DFT results

According to r²SCANh, NaCl-type GeTh has a magnetic moment per atom of 0.00 μB per atom. According to r²SCAN+rVV10, scheelite ErO4V (remark: 4f moments left out) has a magnetic moment per atom of 0.00 μB per atom. According to r²SCAN+rVV10, AsBiS3 in Pnma has a magnetic moment per atom of 0.00 μB per atom. According to r²SCAN, N4Y3Zr in Pm-3m has a magnetic moment per atom of 0.00 μB per atom. At the r²SCAN+rVV10 level, AlCdSbSe in R3m shows a magnetic moment per atom of 0.00 μB per atom. According to r²SCAN, B8CdHgPbZr5 in P3m1 has a magnetic moment per atom of 0.00 μB per atom. According to r²SCAN+rVV10, Si26Tl3 in P-3m1 has a magnetic moment per atom of 0.00 μB per atom. According to HSE06, Ba3Hf2NbO12Ta in Cmmm has a magnetic moment per atom of 0.00 μB per atom. At the r²SCAN+rVV10 level, GaHgSbTe in R3m shows a magnetic moment per atom of 0.00 μB per atom. At the r²SCAN+rVV10 level, defect chalcopyrite Al2CdTe4 shows a magnetic moment per atom of 0.00 μB per atom. According to r²SCAN, GeLaRu in P21/c has a magnetic moment per atom of 0.00 μB per atom. According to r²SCAN, La9O9(O3)(O2)4 in Cm has a magnetic moment per atom of 0.00 μB per atom. According to r²SCAN+rVV10, α-As2Se3 has a magnetic moment per atom of 0.00 μB per atom. According to MS2, δ-Al3Pd2 has a magnetic moment per atom of 0.00 μB per atom. At the PBEsol level, Ge6Pd20Th3 in Fm-3m shows a magnetic moment per atom of 0.00 μB per atom. According to PBE0, Ba3PbBi4O12 in P1 has a magnetic moment per atom of 0.00 μB per atom.